Relaxed structures from a DFT study of S on Si's site next to Te on Si's site in Si (Fd-3m)

They can include metastable forms, forms that only their symmetry keeps from distorting, and reference structures, such as a clean host or a free molecule. Many lattices were held, and may come from another functional. Learned potentials proposed many of the starting structures, and made any amorphous part.

A supercell with the defect (1 S, 214 Si and 1 Te atoms, charge +1, net moment 1 μB), relaxed in r2SCAN:
216
Lattice="16.3327 0 0 0 0 16.3327 0 -16.3327 0" pbc="T T T"
Si 6.121 -15.654 0.681
Si 0.678 -15.649 0.684
Si 11.558 -15.648 0.693
Si 3.402 -12.934 0.681
Si 8.844 -12.93 0.683
Si 14.283 -12.923 0.692
Si 0.681 -10.201 0.69
Si 6.126 -10.21 0.68
Si 11.567 -10.205 0.683
Si 3.408 -7.49 0.674
Si 8.849 -7.485 0.679
Si 14.29 -7.478 0.674
Si 0.682 -4.765 0.679
Si 6.131 -4.766 0.674
Si 11.57 -4.763 0.68
Si 3.407 -2.042 0.679
Si 8.837 -2.043 0.689
Si 14.287 -2.04 0.684
Si 4.766 -14.29 2.04
Si 15.649 -14.288 2.043
Si 2.042 -11.57 2.04
Si 7.486 -11.569 2.042
Si 4.767 -8.849 2.039
Si 10.208 -8.845 2.042
Si 15.648 -8.849 2.037
Si 2.045 -6.132 2.03
Si 7.49 -6.124 2.038
Si 12.93 -6.123 2.039
Si 4.774 -3.402 2.03
Si 10.209 -3.399 2.038
Si 15.652 -3.403 2.035
Si 2.045 -0.677 2.034
Si 7.49 -0.676 2.037
Si 12.927 -0.678 2.043
Si 10.203 -14.287 2.051
Si 12.924 -11.566 2.05
Si 3.406 -15.655 3.397
Si 8.847 -15.656 3.406
Si 14.286 -15.65 3.402
Si 0.676 -12.926 3.401
Si 6.127 -12.934 3.402
Si 11.567 -12.931 3.411
Si 3.409 -10.215 3.399
Si 8.849 -10.21 3.403
Si 14.29 -10.212 3.409
Si 0.69 -7.506 3.384
Si 6.132 -7.49 3.398
Si 11.573 -7.487 3.401
Si 3.417 -4.776 3.383
Si 8.855 -4.767 3.397
Si 14.294 -4.765 3.396
Si 0.685 -2.043 3.388
Si 6.146 -2.049 3.383
Si 11.563 -2.039 3.399
Si 15.652 -6.159 4.728
Si 2.054 -3.411 4.73
Si 4.8 -0.677 4.727
Si 15.657 -0.684 4.747
Si 2.049 -14.283 4.753
Si 7.489 -14.291 4.762
Si 12.931 -14.295 4.772
Si 4.769 -11.572 4.761
Si 10.208 -11.569 4.768
Si 15.65 -11.579 4.775
Si 2.045 -8.86 4.757
Si 7.491 -8.849 4.762
Si 12.93 -8.848 4.764
Si 4.772 -6.13 4.757
Si 10.213 -6.126 4.76
Si 7.499 -3.403 4.754
Si 12.921 -3.407 4.75
Si 10.211 -0.678 4.767
Si 6.13 -15.656 6.122
Si 11.576 -15.653 6.137
Si 0.673 -15.645 6.105
Si 3.404 -12.929 6.125
Si 8.848 -12.935 6.125
Si 14.288 -12.949 6.148
Si 0.681 -10.213 6.126
Si 6.131 -10.215 6.121
Si 11.572 -10.21 6.125
Si 3.417 -7.505 6.112
Si 8.856 -7.491 6.12
Si 14.295 -7.491 6.123
Si 0.721 -4.831 6.056
Si 6.145 -4.776 6.111
Si 11.568 -4.762 6.124
Si 3.471 -2.08 6.056
Si 8.849 -2.042 6.12
Si 14.282 -2.036 6.1
Si 15.577 -3.558 7.324
Si 2.199 -0.607 7.329
Si 4.773 -14.285 7.479
Si 10.206 -14.29 7.49
Si 15.663 -14.312 7.517
Si 2.043 -11.571 7.486
Si 7.489 -11.572 7.486
Si 12.927 -11.569 7.493
Si 4.772 -8.859 7.484
Si 15.652 -8.852 7.485
Si 10.21 -8.85 7.486
Si 2.054 -6.156 7.475
Si 7.498 -6.132 7.482
Si 12.923 -6.132 7.479
Si 4.797 -3.412 7.474
Si 10.203 -3.403 7.48
Si 7.493 -0.679 7.482
Si 12.933 -0.701 7.5
Si 8.842 -15.649 8.848
Si 14.165 -15.563 8.845
Si 11.526 -12.89 8.848
Si 3.404 -10.213 8.848
Si 8.838 -10.201 8.846
Si 14.287 -10.207 8.85
Si 0.685 -7.498 8.845
Si 6.144 -7.505 8.84
Si 11.566 -7.487 8.85
Si 3.471 -4.831 8.808
Si 8.849 -4.765 8.844
Te 0.703 -2.067 8.825
Si 6.139 -2.046 8.842
Si 11.548 -2.038 8.845
Si 3.422 -15.648 8.856
Si 0.676 -12.922 8.853
Si 6.125 -12.928 8.85
Si 14.284 -4.782 8.854
Si 2.011 -14.312 10.198
Si 7.482 -14.289 10.21
Si 12.856 -14.225 10.229
Si 4.753 -11.58 10.211
Si 15.644 -11.564 10.216
Si 10.182 -11.546 10.218
Si 2.044 -8.853 10.211
Si 7.49 -8.849 10.212
Si 12.928 -8.845 10.21
Si 4.799 -6.159 10.21
Si 10.219 -6.11 10.205
Si 15.657 -6.137 10.204
Si 7.491 -3.405 10.208
Si 12.949 -3.362 10.185
Si 4.779 -0.687 10.204
Si 10.197 -0.673 10.213
Si 2.203 -3.558 10.285
S 15.186 -0.211 10.674
Si 6.124 -15.651 11.573
Si 11.543 -15.641 11.583
Si 3.38 -12.948 11.574
Si 8.832 -12.924 11.575
Si 14.278 -12.916 11.581
Si 0.677 -10.207 11.573
Si 6.119 -10.212 11.571
Si 11.561 -10.2 11.574
Si 3.405 -7.492 11.568
Si 8.854 -7.479 11.568
Si 14.287 -7.486 11.572
Si 0.675 -4.784 11.579
Si 6.132 -4.767 11.568
Si 11.587 -4.737 11.568
Si 3.428 -2.039 11.581
Si 8.841 -2.039 11.571
Si 0.684 -15.565 11.695
Si 14.191 -2.014 11.669
Si 4.755 -14.295 12.93
Si 10.189 -14.281 12.941
Si 2.034 -11.568 12.934
Si 7.477 -11.566 12.936
Si 12.919 -11.558 12.939
Si 4.764 -8.848 12.933
Si 10.207 -8.839 12.933
Si 15.649 -8.845 12.932
Si 2.049 -6.134 12.939
Si 7.49 -6.125 12.93
Si 12.932 -6.112 12.925
Si 4.778 -3.41 12.941
Si 10.205 -3.394 12.931
Si 15.674 -3.362 12.91
Si 2.028 -0.702 12.929
Si 7.482 -0.678 12.932
Si 15.63 -14.226 13.002
Si 12.855 -0.655 13.004
Si 3.39 -15.652 14.286
Si 8.832 -15.648 14.3
Si 14.275 -15.641 14.316
Si 0.677 -12.89 14.333
Si 6.115 -12.929 14.294
Si 11.561 -12.927 14.297
Si 3.402 -10.209 14.29
Si 8.844 -10.205 14.292
Si 14.284 -10.199 14.297
Si 0.676 -7.487 14.296
Si 6.127 -7.487 14.289
Si 11.568 -7.476 14.29
Si 3.404 -4.764 14.294
Si 8.847 -4.762 14.288
Si 14.288 -4.736 14.271
Si 0.683 -2.039 14.312
Si 6.128 -2.039 14.297
Si 11.524 -2.041 14.334
Si 4.769 -6.126 15.65
Si 15.652 -6.108 15.64
Si 4.76 -0.676 15.65
Si 2.036 -14.288 15.655
Si 7.476 -14.286 15.657
Si 12.916 -14.281 15.67
Si 4.759 -11.568 15.654
Si 10.203 -11.565 15.656
Si 15.641 -11.545 15.677
Si 2.041 -8.848 15.652
Si 7.486 -8.846 15.653
Si 12.925 -8.838 15.652
Si 10.207 -6.119 15.651
Si 2.047 -3.404 15.658
Si 7.489 -3.399 15.65
Si 12.926 -3.394 15.653
Si 10.181 -0.668 15.677
Si 15.645 -0.673 15.661

A supercell with the defect (1 S, 62 Si and 1 Te atoms, charge +1, net moment 1 μB), relaxed in r2SCAN:
64
Lattice="10.8884 0 0 0 0 10.8885 0 -10.8885 0" pbc="T T T"
Si 0.656 -10.205 0.697
Si 3.392 -7.491 0.692
Si 8.829 -7.493 0.684
Si 6.11 -4.784 0.692
Si 0.704 -4.739 0.68
Si 8.866 -2.046 0.685
Si 6.137 -10.138 0.816
Si 3.33 -1.992 0.752
Si 10.193 -8.838 2.048
Si 2.042 -6.115 2.039
Si 7.482 -6.131 2.049
Si 4.789 -3.354 2.015
Si 10.219 -3.401 2.047
Si 7.486 -0.703 2.038
Si 4.742 -8.804 2.104
Si 1.98 -0.66 2.102
Si 3.385 -10.206 3.427
Si 8.834 -10.215 3.393
Si 0.681 -7.486 3.403
Si 6.116 -7.468 3.426
Si 8.857 -4.775 3.392
Si 3.399 -4.737 3.379
Si 0.654 -2.044 3.426
Si 6.135 -2.041 3.413
Si 4.755 -6.12 4.75
Si 7.503 -3.406 4.742
Si 2.035 -8.84 4.779
Si 7.486 -8.843 4.751
Si 10.214 -6.127 4.761
Si 2.035 -3.396 4.752
Si 4.767 -0.679 4.758
Si 10.217 -0.652 4.753
Si 0.691 -10.218 6.136
Si 6.111 -10.2 6.111
Si 3.4 -7.495 6.142
Si 8.861 -7.51 6.113
Si 0.694 -4.774 6.116
Si 6.169 -4.82 6.074
Si 8.899 -2.067 6.073
Si 3.401 -2.044 6.106
Si 4.694 -3.558 7.339
Si 7.624 -0.602 7.348
Si 4.766 -8.863 7.512
Si 10.221 -8.848 7.485
Si 7.497 -6.163 7.475
Si 2.036 -6.132 7.49
Si 10.231 -3.405 7.469
Si 2.048 -0.702 7.487
Si 3.269 -10.137 8.835
Si 8.897 -4.819 8.802
Te 6.127 -2.072 8.845
Si 0.672 -2.04 8.837
Si 8.86 -10.203 8.862
Si 0.657 -7.47 8.854
Si 6.12 -7.492 8.853
Si 3.394 -4.785 8.861
Si 7.461 -8.864 10.207
Si 1.98 -8.804 10.229
Si 4.759 -6.138 10.214
Si 10.22 -6.122 10.213
Si 2.069 -3.355 10.181
Si 10.213 -0.681 10.207
Si 7.632 -3.557 10.279
S 4.332 -0.199 10.64

A supercell with the defect (1 S, 62 Si and 1 Te atoms, charge +1, net moment 1 μB), relaxed in HSE06:
64
Lattice="10.8884 0 0 0 0 10.8885 0 -10.8885 0" pbc="T T T"
Si 0.656 -10.205 0.697
Si 3.391 -7.491 0.692
Si 8.828 -7.493 0.683
Si 6.109 -4.783 0.691
Si 0.704 -4.738 0.68
Si 8.866 -2.045 0.685
Si 6.134 -10.138 0.815
Si 3.332 -1.988 0.75
Si 10.192 -8.838 2.048
Si 2.042 -6.115 2.04
Si 7.482 -6.131 2.049
Si 4.789 -3.352 2.015
Si 10.22 -3.4 2.047
Si 7.485 -0.704 2.039
Si 4.741 -8.804 2.103
Si 1.982 -0.659 2.1
Si 3.385 -10.206 3.426
Si 8.833 -10.215 3.392
Si 0.68 -7.487 3.403
Si 6.116 -7.469 3.426
Si 8.857 -4.775 3.392
Si 3.399 -4.736 3.379
Si 0.655 -2.042 3.426
Si 6.134 -2.041 3.414
Si 4.754 -6.12 4.749
Si 7.504 -3.406 4.742
Si 2.035 -8.84 4.779
Si 7.485 -8.845 4.752
Si 10.213 -6.128 4.76
Si 2.035 -3.396 4.753
Si 4.767 -0.679 4.758
Si 10.217 -0.652 4.752
Si 0.691 -10.218 6.137
Si 6.11 -10.202 6.113
Si 3.401 -7.495 6.143
Si 8.86 -7.511 6.113
Si 0.694 -4.774 6.116
Si 6.171 -4.822 6.074
Si 8.9 -2.068 6.072
Si 3.401 -2.043 6.106
Si 4.696 -3.557 7.339
Si 7.623 -0.605 7.348
Si 4.766 -8.863 7.512
Si 10.221 -8.848 7.486
Si 7.497 -6.164 7.475
Si 2.036 -6.132 7.49
Si 10.231 -3.406 7.469
Si 2.046 -0.704 7.487
Si 3.268 -10.138 8.838
Si 8.897 -4.82 8.801
Te 6.131 -2.078 8.841
Si 0.671 -2.04 8.838
Si 8.859 -10.204 8.862
Si 0.658 -7.471 8.854
Si 6.119 -7.492 8.854
Si 3.394 -4.784 8.862
Si 7.46 -8.863 10.207
Si 1.981 -8.804 10.23
Si 4.759 -6.137 10.214
Si 10.221 -6.122 10.214
Si 2.069 -3.353 10.181
Si 10.214 -0.68 10.207
Si 7.631 -3.556 10.277
S 4.332 -0.198 10.639

A supercell with the defect (1 S, 62 Si and 1 Te atoms, charge +1, net moment 1 μB), relaxed in PBEsol:
64
Lattice="10.8884 0 0 0 0 10.8885 0 -10.8885 0" pbc="T T T"
Si 0.659 -10.209 0.7
Si 3.394 -7.497 0.69
Si 8.83 -7.492 0.684
Si 6.113 -4.786 0.692
Si 0.709 -4.738 0.683
Si 8.869 -2.055 0.677
Si 6.143 -10.132 0.81
Si 3.333 -2.002 0.751
Si 10.196 -8.837 2.046
Si 2.046 -6.119 2.038
Si 7.481 -6.134 2.05
Si 4.797 -3.355 2.015
Si 10.221 -3.402 2.047
Si 7.487 -0.714 2.028
Si 4.74 -8.807 2.105
Si 1.98 -0.666 2.103
Si 3.384 -10.21 3.426
Si 8.828 -10.212 3.382
Si 0.682 -7.486 3.402
Si 6.111 -7.464 3.429
Si 8.858 -4.778 3.389
Si 3.396 -4.733 3.375
Si 0.646 -2.043 3.432
Si 6.135 -2.04 3.415
Si 7.483 -8.845 4.746
Si 7.507 -3.405 4.738
Si 2.036 -8.839 4.776
Si 4.751 -6.109 4.754
Si 10.214 -6.127 4.76
Si 2.032 -3.396 4.751
Si 4.767 -0.678 4.759
Si 10.209 -0.644 4.757
Si 0.699 -10.219 6.14
Si 6.113 -10.203 6.112
Si 3.399 -7.494 6.141
Si 8.866 -7.52 6.106
Si 0.697 -4.777 6.116
Si 6.182 -4.821 6.074
Si 3.408 -2.054 6.103
Si 8.894 -2.07 6.079
Si 4.702 -3.561 7.342
Si 7.611 -0.611 7.361
Si 4.773 -8.858 7.507
Si 10.226 -8.851 7.486
Si 7.505 -6.171 7.467
Si 2.036 -6.134 7.492
Si 10.235 -3.404 7.467
Si 2.057 -0.714 7.486
Si 3.274 -10.131 8.829
Si 8.897 -4.819 8.789
Si 0.67 -2.039 8.838
Si 8.86 -10.205 8.86
Si 0.653 -7.467 8.857
Si 6.121 -7.484 8.851
Si 3.395 -4.787 8.861
Te 6.086 -2.049 8.885
Si 7.465 -8.858 10.199
Si 1.979 -8.805 10.232
Si 4.758 -6.137 10.216
Si 10.217 -6.113 10.216
Si 2.07 -3.356 10.175
Si 10.214 -0.679 10.207
Si 7.629 -3.56 10.27
S 4.306 -0.165 10.666

A supercell with the defect (1 S, 62 Si and 1 Te atoms, charge +1, net moment 1 μB), relaxed in RPBE:
64
Lattice="10.8884 0 0 0 0 10.8885 0 -10.8885 0" pbc="T T T"
Si 0.656 -10.206 0.698
Si 3.393 -7.494 0.691
Si 8.83 -7.49 0.684
Si 6.111 -4.785 0.692
Si 0.708 -4.739 0.68
Si 8.869 -2.052 0.68
Si 6.147 -10.131 0.818
Si 3.328 -2.001 0.755
Si 10.193 -8.837 2.047
Si 2.043 -6.117 2.039
Si 7.481 -6.132 2.05
Si 4.792 -3.356 2.016
Si 10.221 -3.403 2.047
Si 7.488 -0.711 2.034
Si 4.741 -8.805 2.105
Si 1.979 -0.662 2.103
Si 3.384 -10.207 3.426
Si 8.831 -10.214 3.387
Si 0.681 -7.486 3.402
Si 6.114 -7.466 3.428
Si 8.857 -4.776 3.39
Si 3.398 -4.735 3.377
Si 0.65 -2.044 3.43
Si 6.134 -2.041 3.413
Si 7.484 -8.845 4.748
Si 7.505 -3.405 4.74
Si 2.036 -8.839 4.778
Si 4.752 -6.114 4.752
Si 10.214 -6.127 4.76
Si 2.034 -3.397 4.752
Si 4.767 -0.678 4.757
Si 10.213 -0.648 4.756
Si 0.696 -10.218 6.139
Si 6.112 -10.2 6.111
Si 3.4 -7.493 6.141
Si 8.864 -7.516 6.109
Si 0.696 -4.776 6.116
Si 6.178 -4.821 6.073
Si 8.897 -2.069 6.076
Si 3.405 -2.048 6.103
Si 4.698 -3.56 7.339
Si 7.617 -0.605 7.354
Si 4.769 -8.859 7.508
Si 10.223 -8.85 7.486
Si 7.501 -6.169 7.47
Si 2.036 -6.133 7.491
Si 10.234 -3.405 7.468
Si 2.051 -0.709 7.484
Si 3.267 -10.13 8.825
Si 8.897 -4.82 8.793
Si 0.672 -2.04 8.838
Si 8.86 -10.203 8.861
Si 0.655 -7.469 8.855
Si 6.121 -7.489 8.852
Si 3.395 -4.786 8.861
Te 6.099 -2.054 8.872
Si 7.465 -8.86 10.205
Si 1.979 -8.805 10.231
Si 4.759 -6.139 10.215
Si 10.219 -6.117 10.216
Si 2.069 -3.357 10.178
Si 10.214 -0.681 10.207
Si 7.631 -3.561 10.274
S 4.319 -0.18 10.654
